Calculated properties

1. orthorhombic indium(II) chloride (InCl₂) [Pnna]: r2SCANh (remark: without LO-TO splitting) highest-frequency Γ mode without LO–TO splitting 333 cm-1
2. B3 beryllium sulfide: r2SCAN (remark: without LO-TO splitting) highest-frequency Γ mode without LO–TO splitting 564 cm-1
3. tetragonal strontium gallium oxide (Sr₃Ga₂O₆) [I4/mmm]: HSE06 (remark: without LO-TO splitting) highest-frequency Γ mode without LO–TO splitting 659 cm-1
4. triclinic La₄O₉Sb₂ [P1]: r2SCANh (remark: without LO-TO splitting) highest-frequency Γ mode without LO–TO splitting 697 cm-1